Computed values

r²SCAN gives Sr2RhPtZn (Imm2) a computed Eg^SOC of 0.00 eV. r²SCAN predicts that RhPuAsH (P4/nmm) has a computed Eg^SOC of 0.00 eV. r²SCAN gives ZnNbTa2 (P2_1/m) a computed Eg^SOC of 0.00 eV. r2SCAN+rVV10 gives Pa2SBr2 (R-3m) a computed Eg^SOC of 0.00 eV. r²SCAN gives Pt2AgSn4 (R-3m) a computed Eg^SOC of 0.00 eV. r2SCAN+rVV10 predicts that Bi3Sr4Ba2F2 (I4/mmm) has a computed Eg^SOC of 0.00 eV. r2SCAN+rVV10 gives La2PTe (R3m) a computed Eg^SOC of 0.00 eV. r²SCAN gives SnCa8Ge2 (C2/m) a computed Eg^SOC of 0.00 eV.